{"compound": "Os", "space_group": "No. 194", "system": "freestanding 0.41-nm-thick (11-20)-oriented thin film, 3 atomic layers, 300 K, current along [0001]", "method": "r²SCAN", "remark": "not checked against measurements; magnetic here, unlike the bulk, perhaps spuriously; functionals differ widely on its moments; another spin state competes", "ballistic conductance per width (Fermi level shifted by -0.2 eV) [G₀/nm]": 5.59, "ballistic conductance per width (Fermi level shifted by -0.1 eV) [G₀/nm]": 4.22, "ballistic conductance per width (Fermi level shifted by +0.1 eV) [G₀/nm]": 4.46, "ballistic conductance per width (Fermi level shifted by +0.2 eV) [G₀/nm]": 5.36}
{"compound": "the gas-phase protolysis ZrF4 + HCOOH → Zr(HCOO)F3 + HF", "method": "ωB97M-V//ωB97X-D3(BJ)", "Eckart tunneling factor at the highest transition state (100 °C)": 1, "Eckart tunneling factor at the highest transition state (200 °C)": 1, "Eckart tunneling factor at the highest transition state (300 °C)": 1, "Eckart tunneling factor at the highest transition state (400 °C)": 1}
{"compound": "CO on O/Mo(110) at an O precoverage of 8.0 atoms/nm²", "system": "1.12 nm² cell", "method": "optB88-vdW//rev-vdW-DF2", "remark": "the same calculation in rev-vdW-DF2 missed its lab check on clean surfaces", "adsorption energy (negative if bound) [eV]": -1.44, "change in adsorption energy from the clean surface (positive if weaker) [eV]": 0.46}
{"compound": "low-density amorphous InGaZnO₄ (4.75 g/cm³)", "system": "O atom (bonded to 2 In and 1 Zn at 1.92 to 2.06 Å), defect-free, quenched sample 1", "method": "LAK on r2SCAN geometries", "remark": "such values missed their lab check; a learned potential made the glass", "quadrupole coupling C_Q of ¹⁷O [MHz]": 4.42}
{"compound": "polar orthorhombic HfO₂", "space_group": "No. 29", "system": "Mo interstitial", "method": "r²SCAN", "distance from the Mo atom to its nearest neighbour, O (charge 0) [Å]": 2.11}
{"compound": "Ga₂O₃ with an amorphous structure", "system": "O atom (bonded to 3 Ga; 3.75 Å from the defect) at an O vacancy (charge +2; the missing O was bonded to 2 Ga; nearest metals Ga at 2.4 Å, Ga at 2.7 Å, Ga at 3.0 Å, Ga at 3.3 Å and Ga at 3.5 Å)", "method": "r²SCAN", "remark": "such values missed their lab check; a learned potential made the glass", "quadrupole coupling C_Q of ¹⁷O [MHz]": 4.89, "field-gradient asymmetry η": 0.47}
{"compound": "a-In-Ga-Zn-O (In:Ga:Zn = 2:1:2) containing an H_i defect", "system": "161-atom sample no. 4, Fermi level at the conduction band minimum, against ½H2", "method": "DD-PBE0", "remark": "a learned potential made the glass; not checked against measurements; includes a lasting rearrangement of the glass", "formation energy at the most stable site (charge -1, as a hydroxyl beside two trapped electrons) [eV]": -0.29}
{"compound": "Si-N bond-breaking reaction in wet etching of silicon nitride by aqueous F⁻ (cluster model Si(NHSiH₃)₃-NH₂)", "system": "3 further explicit waters, etchant at 1 mol/L, associative path", "method": "r2SCAN-D4/SMD//B3LYP-D4", "remark": "this method missed its lab check; in ωB97M-V/SMD it lies below a neighboring minimum, so is no barrier from that side", "Gibbs energy of the second transition state relative to the separated reactants (H transfer, 25 °C) [kJ/mol]": 22.8}
{"compound": "gaseous SiHF2⁺", "system": "singlet, cation of: difluorosilyl radical", "method": "ωB97X-D3(BJ)", "Hirshfeld charge on the Si atom [e]": 1.06, "Hirshfeld charge on the H atom [e]": 0.08, "Hirshfeld charge on each F atom [e]": -0.07}
{"compound": "amorphous In-Ga-Zn oxide (In:Ga:Zn = 1:1:2)", "system": "Ga atom (bonded to 4 O at 1.80 to 1.86 Å), defect-free, quenched sample 3", "method": "HSE06 on r2SCAN geometries", "remark": "such values missed their lab check; a learned potential made the glass", "quadrupole coupling C_Q of ⁷¹Ga [MHz]": 12.0}
{"compound": "gaseous GePhCl3⁺", "system": "doublet, cation of: trichloro(phenyl)germane", "method": "ωB97X-D3(BJ)", "Hirshfeld charge on the Ge atom [e]": 0.43, "Hirshfeld charge on the phenyl ligand [e]": 0.79, "Hirshfeld charge on each Cl atom [e]": -0.08, "Hirshfeld spin population on the Ge atom": 0.00, "Hirshfeld spin population on the phenyl ligand": 0.99, "Hirshfeld spin population on each Cl atom": 0.00}
{"compound": "P4mm PbTiO₃(001) slab between two VO₂-terminated SrVO₃(001) electrodes held at the same potential", "system": "17 cation planes thick, ending in PbO, cubic perovskite SrVO3 strained to fit the film, abrupt single-domain model", "method": "spin-polarized r2SCAN+rVV10 on geometries relaxed without spin", "remark": "the same calculation in r2SCAN+rVV10 missed its lab check; carriers spilled into the film in r2SCAN+rVV10, so barriers and fields reflect a pinned band edge, not the interface; includes any change in the interface's bonding", "change in the electron barrier on polarization switching (pointing away from the electrode minus toward it) [eV]": 1.26}
{"compound": "gaseous InMeCl2⁺", "system": "doublet, cation of: dichloro(methyl)indium", "method": "ωB97X-D3(BJ)", "In-C distance [Å]": 2.467, "In-Cl distance (center to ligand) [Å]": 2.227, "C-In-Cl angle [degrees]": 102, "Cl-In-Cl angle [degrees]": 156}
{"compound": "gaseous pentakis(dimethylamido)tantalum (Ta(NMe2)5)", "system": "N atom (bonded to 2 C and Ta; N-C 1.44 to 1.45 Å, N-Ta 2.03 Å; one of 4 alike), isolated molecule", "method": "r2SCAN ΔSCF on r2SCAN+rVV10 geometries", "remark": "its lab check passed, but lacked some of these elements", "core-level N 1s binding energy (from the vacuum level, calibrated to one measured line) [eV]": 402.74, "core-level N 1s binding-energy shift (relative to N bonded to 3 H in gaseous NH3) [eV]": -2.78, "initial-state part of the N 1s shift (relative to N bonded to 3 H in gaseous NH3) [eV]": -0.35, "final-state (screening) part of the N 1s shift (relative to N bonded to 3 H in gaseous NH3) [eV]": -2.43}
{"compound": "Ge–Si bond oxidation in GeF₃-SiH₃ (SiGe cluster model) by aqueous H₂O₂", "system": "3 further explicit waters, etchant at 1 mol/L, multistep oxidation", "method": "ωB97M-V/SMD//B3LYP-D4", "remark": "this method missed its lab check; no saddle was found, so a constrained structure stands in for it", "Gibbs energy of the first transition state relative to the separated reactants (Si-O forms, Ge-Si breaks and 2 H transfers, 25 °C) [kJ/mol]": 27.8}
{"compound": "low-cristobalite SiO₂(101) with 4.9 single silanol groups per square nanometre", "system": "reaction O-Co(C5H5)* + H2O → O-Co(OH)* + CpH (co-reactant's ligand exchange; following O-H* + CoCp2 → O-Co(C5H5)* + CpH; the grafted Co is bonded to one O and one OH of the surface), 1.63 nm² cell", "method": "transition-state theory on rev-vdW-DF2//r2SCAN+rVV10", "remark": "r2SCAN+rVV10 missed its lab check on barriers; a spin crossing wasn't calculated; the products lie above the transition state; the reference surface isn't in its lowest form; the reference surface relaxed to a lower form", "log10 of the rate of crossing the barrier in s⁻¹ (from the gas at 1 Torr, per free site, 300 °C)": -1.2, "log10 of the rate of crossing the barrier in s⁻¹ (from the gas at 1 Torr, per free site, 400 °C)": -0.7}
{"compound": "wurtzite ZnO", "system": "(0001) film at -1% biaxial strain, uniform polarization reversal through the layered hexagonal structure", "method": "LDA", "remark": "the same calculation in r2SCAN+rVV10 missed its lab check; real films switch at far lower fields", "intrinsic coercive field from the path's steepest slope (forward) [MV/cm]": 36.9, "intrinsic coercive field from the path's steepest slope (backward) [MV/cm]": 36.9}
{"compound": "non-resonant production of the fragment ion pair P⁻ + CF₃⁺ by electron impact on gaseous P(CF₃)", "method": "PBE0-D3(BJ)//ωB97X-D3(BJ)", "remark": "not checked against measurements", "thermochemical threshold energy at 0 K [eV]": 10.92}
{"compound": "C at the coincidence interface of Cu(111) with N-terminated TiN(111)", "system": "one solute atom per 0.66 nm², matched at 4:3 surface cells, rotated by 30°, TiN strained by -2.4% and -2.4%", "method": "PBEsol", "remark": "the same calculation in r2SCAN missed its lab check; an idealized interface, with no sites tried inside the TiN", "Rice-Wang change in the work of separation per solute atom (negative if embrittling) (solute on the TiN fracture surface) [eV]": -2.70}
{"compound": "chlorine atom replacing selenium in a free-standing 1T-PtSe₂ monolayer", "method": "r2SCAN+rVV10", "remark": "not checked against measurements", "formation energy when neutral (from Cl2 gas and solid Se) [eV]": 0.30}
{"compound": "Ge", "space_group": "Fd-3m", "system": "in shear on (111) along [11-2], other stresses relaxed", "method": "r²SCAN", "true shear stress (at 1.4% shear strain) [GPa]": 0.64, "true shear stress (at 3.5% shear strain) [GPa]": 1.57, "true shear stress (at 7% shear strain) [GPa]": 2.93, "true shear stress (at 10.5% shear strain) [GPa]": 4.10, "true shear stress (at 14% shear strain) [GPa]": 4.97, "true shear stress (at 17.5% shear strain) [GPa]": 5.56}
{"compound": "gas-phase oxidative addition Ru(chd)(CO)2 + CH4 → RuH(CH3)(chd)(CO)2", "system": "chd: 1,3-cyclohexadiene", "method": "ωB97X-D3(BJ)", "Hirshfeld charge on the Ru in the first reactant [e]": 0.30, "C-H distance (reacting bond in the second reactant) [Å]": 1.10, "C-H Mayer bond order (reacting bond in the second reactant)": 1.00, "Hirshfeld charge on the C in the second reactant [e]": -0.17}
{"compound": "acetone adsorbed on hydroxylated monoclinic ZrO2(-111), with 4.5 bridging OH per nm²", "system": "coverage 0.75 per nm², intact", "method": "rev-vdW-DF2//r2SCAN+rVV10", "remark": "not checked against measurements; a bond of the surface opens", "adsorption energy (negative if bound) [eV]": -1.15}
{"compound": "HfO₂ (Pca2₁) doped with Ti at 12.5% of the cation sublattice", "system": "(111) film at 0% biaxial strain, one quasi-random Hf28Ti4O64 cell, single domain, axis 1 the long one and 3 along the polarization as counted from fluorite", "method": "r2SCAN+rVV10", "remark": "not checked against measurements", "elastic constant C44 [GPa]": 93, "elastic constant C55 [GPa]": 87, "elastic constant C66 [GPa]": 134}
{"compound": "wurtzite AlN co-doped with Mg (8.33% of cation sites) and Hf (8.33% of cation sites)", "system": "(0001) film at +1% biaxial strain, one quasi-random Al40Mg4Hf4N48 cell", "method": "r2SCAN+rVV10", "effective coordination number of N": 3.9, "mean bond length of N [Å]": 1.922}
{"compound": "a 5-layer stack of BN in Ab Ca Bc Ab Ba stacking", "system": "sites lettered from the bottom, anions in capitals", "method": "HSE06 on r2SCAN+rVV10 geometries", "remark": "not checked against measurements", "conduction band minimum relative to the vacuum above (at M) [eV]": -1.214, "share of the conduction band minimum on layer 1 from the bottom [%]": 29, "share of the conduction band minimum on layer 2 from the bottom [%]": 39, "share of the conduction band minimum on layer 3 from the bottom [%]": 23, "share of the conduction band minimum on layer 4 from the bottom [%]": 8, "share of the conduction band minimum on layer 5 from the bottom [%]": 1}
{"compound": "the gas-phase oxidative addition Pt(CH3)2(CO)2 + NH3 → PtH(CH3)2(NH2)(CO)2", "method": "ωB97M-V//ωB97X-D3(BJ)", "remark": "this method missed its lab check on activation energies", "activation enthalpy at 298 K (from separated reactants, singlet path) [kJ/mol]": 277.6}
{"compound": "Al₈Mo₃", "space_group": "No. 12", "method": "r2SCAN+rVV10//rev-vdW-DF2", "formation energy [eV/atom]": -0.37}
{"compound": "α-GaN", "system": "Sr at the Ga position, in its lowest form at each charge", "method": "HSE06", "remark": "not checked against measurements", "lowest principal value of the elastic dipole (positive if it expands the crystal) (charge +1, Fermi level at the valence band top) [eV]": 17.2, "middle principal value of the elastic dipole (positive if it expands the crystal) (charge +1, Fermi level at the valence band top) [eV]": 21.7, "highest principal value of the elastic dipole (positive if it expands the crystal) (charge +1, Fermi level at the valence band top) [eV]": 22.0}
{"compound": "deprotonation of [Al(C₆H₅O₇)(H₂O)₃] to [Al(C₆H₅O₇)(OH)(H₂O)₂]⁻ and H⁺ in aqueous solution", "system": "ligand, in any protonation state: citrate", "method": "ωB97M-V/SMD//B3LYP-D4 with no outer waters and a literature proton hydration energy", "remark": "this method missed its lab check; the method's mean absolute error on like measurements is 4.1 log units", "pKa at 25 °C": 2.7, "standard Gibbs energy of reaction at 25 °C [kJ/mol]": 15.5}
{"compound": "the aqueous cleavage of the Si-O bond of Si(OH)2F-OSi(OH)3 (a cluster model of SiO2) by water (helped by ethylenediamine)", "system": "3 further explicit waters, etchant at 1 mol/L, associative path", "method": "PBE0-D3(BJ)/SMD//B3LYP-D4", "remark": "this method missed its lab check; the change with temperature is unreliable", "log10 of the Eyring rate per bond in s⁻¹ (80 °C, 1 mol/L of etchant)": 4.8}
{"compound": "*SiI₂OH → *SiI₂ + *OH on the Si-terminated (112) facet of tetragonal-phase MoSi₂", "method": "rev-vdW-DF2", "remark": "not checked against measurements; a pose with a barely broken bond is lower", "reaction energy (each species adsorbed separately) [eV]": -0.18}